## NbCoRuPt (111) surface (space group Pmmm), NbCoRuPt-terminated, with NbCoRuPt beneath
r2SCAN results
outward shift δz of outer Pt atoms with respect to mid-slab: 0.02 angstrom
outward shift δz of outer Nb atoms with respect to mid-slab: -0.10 angstrom
outward shift δz of outer Ru atoms with respect to mid-slab: -0.07 angstrom
outward shift δz of outer Co atoms with respect to mid-slab: -0.07 angstrom

## Hf2N2S (space group P-3m1), fluorine-for-sulfur substitution (FS)
r2SCAN with HSE06 band edges results
(+/0) CTL above the VBM: 1.75 eV
(+/0) CTL below the CBM: 0.01 eV

## monoclinic zirconium oxide, chlorine–germanium defect pair (ClO–GeZr)
r2SCAN results
metastable (4+/3+) CTL above the VBM: -0.45 eV
metastable (3+/2+) CTL above the VBM: -0.61 eV
metastable (2+/+) CTL above the VBM: -0.17 eV
metastable (+/0) CTL above the VBM: 3.29 eV
metastable (0/-) CTL above the VBM: 2.89 eV

## Mn2Ge (space group P63/mmc), dilute Ga solute
r2SCAN results
remark: it replaces Ge; with a chemical potential of -0.36 eV for the replaced atom
solution energy relative to the elemental solute: -0.59 eV